DFT results

Task: estimate the DFT-r2SCAN result for Li₂Ga₂SeTe₃ (space group C2).
Answer: hole effective mass mh* harmonically averaged over directions 0.399 m_0

Task: estimate the DFT-PBEsol result for CsKPdI₂Cl₂ (space group P2/m).
Answer: hole effective mass mh* harmonically averaged over directions 1.324 m_0, polycrystalline shear modulus in the Voigt-Reuss-Hill approximation 6.19 GPa, Hill-averaged Young's modulus 15.69 GPa, highest zone-center phonon frequency of the computed cell 324.3 cm-1, Poisson's ratio from the Hill-averaged bulk and shear moduli 0.267 and longitudinal sound speed in the polycrystalline material 2.213 km/s

Q: What does DFT-r2SCAN give for K₂TeO₃ (space group Cc)?
A: The hole effective mass mh* harmonically averaged over directions is 2.845 m_0, the polycrystalline shear modulus in the Voigt-Reuss-Hill approximation is 12.81 GPa, the Hill-averaged Young's modulus is 32.94 GPa, the Poisson's ratio from the Hill-averaged bulk and shear moduli is 0.285 and the longitudinal sound speed in the polycrystalline material is 3.484 km/s.

Q: What does DFT-r2SCAN give for CsSnH (space group P2₁/m)?
A: The hole effective mass mh* harmonically averaged over directions is 1.439 m_0.

Task: estimate the AM05 result for LaAlF6 (space group Fm-3m) (remark: doubtful).
Answer: hole effective mass mh* harmonically averaged over directions 5.588 m_0

Task: estimate the DFT-PBEsol result for MgCu₂Te₂ (space group R3̄m).
Answer: hole effective mass mh* harmonically averaged over directions 0.332 m_0, elastic constant C11 95.96 GPa, elastic constant C12 44.21 GPa, elastic constant C13 36.56 GPa and elastic constant C33 140.8 GPa

Task: estimate the DFT-r2SCAN result for AlGeP (space group P3m1).
Answer: hole effective mass mh* harmonically averaged over directions 0.181 m_0

Q: What does r2SCAN+SOC give for CaCd₂ZnTe₄ (space group R3m)?
A: The hole effective mass mh* harmonically averaged over directions is 0.333 m_0.

Q: What does DFT (LDA) give for Sr₂PbO₄ (space group Cmce) (remark: doubtful)?
A: The hole effective mass mh* harmonically averaged over directions is 0.738 m_0.

Task: estimate the GLLB-SC result for BeZnS₂ (space group Pmc2₁).
Answer: hole effective mass mh* harmonically averaged over directions 0.634 m_0

Q: What does DFT-PBEsol give for SrIn2SnO6 (space group R-3) (remark: doubtful)?
A: The hole effective mass mh* harmonically averaged over directions is 2.248 m_0.

Task: estimate the AM05 result for Ag₂HgBr₂I₂ (space group P1).
Answer: hole effective mass mh* harmonically averaged over directions 0.582 m_0, polycrystalline shear modulus in the Voigt-Reuss-Hill approximation 4.72 GPa, Hill-averaged Young's modulus 12.55 GPa, Poisson's ratio from the Hill-averaged bulk and shear moduli 0.330 and longitudinal sound speed in the polycrystalline material 1.816 km/s